Calculated properties

Q: What does RPBE//rev-vdW-DF2 give for the reaction CH3CHCH2* → CH3CHCH* + H* on Mo/N-terminated β-Mo2N(001)?
A: The reaction barrier measured from the adsorbed reactant is 0.52 eV and the saddle-point energy with respect to the gaseous reactant is 0.33 eV.

Q: What does r2SCAN+rVV10 with PBEsol's Born charges and ε∞ give for perovskite SrTiO3 with 1 Ba for Sr in 8 formula units (stress-free, space group R3m, pseudocubic axes a ≤ b ≤ c, single domain at 0 K and fixed strain) (remark: this method missed its lab check; functionals disagree over twofold along one direction; functionals disagree on how polar it is; the cell is polar, so this may be a frozen ferroelectric's response; omits the quantum motion that keeps real SrTiO3 non-polar)?
A: The Tr(ε_static)/3 is 331, the zero-frequency relative permittivity along a is 331, the b-axis static dielectric constant is 331 and the static relative permittivity along the c axis is 331.

Q: What does r2SCAN+rVV10//rev-vdW-DF2 give for AlH2(hfac)* dissociation to AlH2* + hfac* on the (111) face of rhodium (hfac: hexafluoroacetylacetonate) (remark: this method puts whole depositions too far uphill; a bond is so stretched that an adsorbate may be little more than its pieces; the slab's lower magnetic state isn't used)?
A: The ΔE_rxn (species adsorbed separately) is 0.78 eV.

Q: What does PBEsol + Landauer transport give for an asymmetric Σ3 (55-4)/(-1-18) grain boundary with a [1-10] tilt axis in bcc Ta (remark: the same calculation in r2SCAN missed its lab check)?
A: The areal resistance is 0.497 fΩ m², the mean probability of electron backscattering into the (55-4) grain for incidence from that grain is 46.5 %, the mean probability of electron backscattering into the (-1-18) grain for incidence from that grain is 47.7 % and the ballistic Landauer conductance per unit area is 0.9471 ×10¹⁵ S/m².

Q: What does HSEsol give for C(N) in sinoite (Si2N2O) (minimum-energy configuration at every charge state) (remark: not checked against measurements)?
A: The V_rel (q = +1, E_F = VBM) is 2.3 Å3, the ΔV_rel (q = +1, E_F = E_C) is 11.7 Å3, the rate of change of the formation energy with equibiaxial tensile strain in (001), charge +1, Fermi level at the top of the valence band is 10 meV/% and the dE^f/dε under [100] uniaxial tension, charge state +1, E_F = E_V is 15 meV/%.

Task: estimate the PBEsol result for Li(i) in monoclinic HfO2 (defect charge of +1).
Answer: minimum lithium–oxygen separation r_min 1.81 Å, Li–O stretching force constant for the nearest O atom 4.4 eV/Å², 2nd shortest Li-O interatomic distance around Li 1.86 Å, Li–O stretching force constant for the 2nd nearest O atom 3.1 eV/Å², distance between Li and its 3rd closest O neighbor 2.05 Å and Li–O stretching force constant for the 3rd nearest O atom 0.3 eV/Å²

Q: What does rev-vdW-DF2 give for the elementary step ZnCl2* + * → ZnCl* + Cl* on Ni(111)?
A: The Zn-Cl bond length in the transition state (breaking bond) is 2.49 Å, the magnitude of the imaginary frequency at the transition state in the rigid-slab approximation is 43 cm⁻¹, the net Bader charge of the adsorbate at the transition state is -0.40 e and the zero-point energy correction to the forward activation energy is -0.01 eV.

Q: What does HSE06 give for Mg(In) in bixbyite In2O3 in Ia-3 (charge 0, spin 1/2, on the In site with 6 O at a mean 2.19 Å, about C2 symmetry, nucleus: Mg with 6 O at 2.09 to 2.17 Å, part of the defect, 2.09 Å from the atom with the most spin) (remark: a lower, rearranged state exists; the sign means little, as η is near 1)?
A: The e²qQ/h for ²⁵Mg is 4.04 MHz and the η is 0.94.

Task: estimate the r2SCAN+rVV10 with HSE06 band edges result for Ta(Ge) in cristobalite-like GeSe2 in I-42d (remark: spin-orbit coupling matters here, and is left out; less sure for a partly filled d or f shell; a charge may not be stable; this method missed its lab check).
Answer: (-/0) charge transition level above the VBM 1.59 eV, (-/0) charge transition level below the CBM 0.79 eV, (2-/-) charge transition level above the VBM 1.81 eV and (2-/-) charge transition level below the CBM 0.56 eV

Task: estimate the PBEsol on r2SCAN geometries result for a knocked-on aluminum atom in Al2O3 (corundum lattice, primary knock-on atom with 6 bonds to O, 190-atom simulation cell at 0 K, initial velocity along [0.05 0.95 -1 -0.04], 38° off the direction of a bond partner, impact parameter 0.8 Å for the O atom 4.3 Å ahead, one run at a recoil energy of 17.2 eV) (remark: not checked against measurements).
Answer: excess energy of the relaxed damaged cell over the undamaged cell 5.91 eV

Task: estimate the CCSD(T)//ωB97X-D3(BJ) result for the gas-phase dissociative electron attachment e⁻ + CH3CHF2 → CHF2CH2⁻ (as loosely held pieces) + H (parent molecule: 1,1-difluoroethane) (remark: not checked against measurements).
Answer: minimum energy thermochemically required for the reaction at 0 K 2.51 eV

Q: What does HSE06-D3(BJ)//r2SCAN+rVV10 give for the reaction H* + H* → H2(g) (recombinative desorption) at neighbouring atoms of two dimers in one row (Si-H and Si-H) on H-covered Si0.25Ge0.75(001)-2×1 (2.51 nm² cell) (remark: r2SCAN+rVV10 missed its lab check on barriers; one random arrangement of the alloy)?
A: The E_act is 2.36 eV, the E_a,rev (from adsorbed products) is 0.08 eV and the overall reaction barrier, maximum energy rise from any state to a subsequent state, including product desorption is 2.36 eV.

Task: estimate the r2SCAN result for a Zn atom (bonded to 3 O and 1 H; to 4 O without the defect; 1.77 Å from the defect) at an O vacancy holding one H (charge -1; as H on metal; the missing O was bonded to 1 In, 1 Ga and 2 Zn; nearest metals Ga at 1.9 Å, Zn at 2.0 Å, Zn at 2.3 Å, In at 2.9 Å and Zn at 3.5 Å) in a-InGaZnO (In:Ga:Zn = 1:3:6) (remark: such values missed their lab check; a learned potential made the glass; it may ionize in a larger cell; metals trap two of the electrons, and in HSE06 such forms are almost never as stable as charge +1).
Answer: ⁶⁷Zn quadrupole coupling C_Q (eQV_zz/h) -27.0 MHz and quadrupole asymmetry parameter η 0.35

Q: What does r2SCAN give for the exchange of a host Al atom with a neighboring Al vacancy in Al6Re in Cmcm (Al(8g) → equivalent site, jump length 2.74 Å, fractional displacement (-0.36, 0, 0)) (remark: not checked against measurements)?
A: The migration energy E_m is 0.68 eV.

Task: estimate the LDA result for Be-doped anatase TiO2 with 1 Be substituting for Ti and 1 oxygen vacancy per 12 formula units (lowest in energy of the arrangements tried, cell shape and volume relaxed) (remark: the same calculation in r2SCAN+rVV10 missed its lab check; these methods wrongly put other TiO2 phases below rutile).
Answer: E_rel (rutile reference) -35.1 meV per formula unit

Task: estimate the HISS result for H_i close to the Si(001)–Si4O5N2 boundary (2.4 Å into Si from interface 1, 2 Si bonds at q = +1, 1 Si bonds at q = -1) (remark: one site in one model; shallow levels aren't counted; its depth differs with its charge).
Answer: ground-state charge state in the p-type limit (E_F at the Si VBM) 1 e and q at E_F = E_CBM of Si -1 e